a mean-field microkinetic model on RPBE//rev-vdW-DF2 (worse than guessing on published processes) predicts that the Ni(iPr-dad)2 plus N2O thermal ALD route to Ni on Ni(111), precursor dosed first (doses: 10 Pa for 2 s then 100 Pa for 10 s, with 5 s purges, iPr-dad: 1,4-diisopropyl-1,4-diazabutadiene) (remark: this model missed its lab check; the model has no sink for the precursor's carbon, so any that stays limits growth; no growth of Ni; that may be false, as this functional puts deposition too far uphill) has a net Ni growth per cycle (100 °C) of 0.00 atoms/nm², a net Ni growth per cycle (200 °C) of 0.00 atoms/nm², a net Ni growth per cycle (300 °C) of 0.00 atoms/nm² and a net Ni growth per cycle (400 °C) of 0.00 atoms/nm².

a mean-field microkinetic model on r²SCAN+rVV10//rev-vdW-DF2 (worse than guessing on published processes) gives thermal ALD of NiSi on Ni/Si-terminated NiSi(010) (axes b < a < c) from Ni(CH2CHCH2)Cp, then Si3H8 (doses: 10 Pa for 2 s then 100 Pa for 10 s, with 5 s purges) (remark: this model missed its lab check; growth from the precursor alone may be false; the precursor already loosens a ligand as it lands; the model has no sink for the precursor's carbon, so any that stays limits growth; saturation is unsure, as dense layers rebuild the surface; self-limited growth, with solid SiC favoured) a net Ni growth per cycle (100 °C) of 1.8 atoms/nm² and a net Si growth per cycle (100 °C) of 1.9 atoms/nm².